Within PET-OMAD-S (machine-learned potential), Ti$_{4}$PtSe$_{10}$ (P-3m1, #164) (remark: doubtful: it includes the strain energy of another functional's geometry) is found to have a heat of formation of -0.98 eV atom⁻¹.
LiHg$_{2}$GaSe$_{4}$ (I-4, #82) was studied in WC, where its heat of formation equals -0.60 eV atom⁻¹.